DFT results

Calculations on MoTiO4F2 [P1, triclinic] with DFT-HSE06 yield a calculated smallest direct gap of 4.05 eV.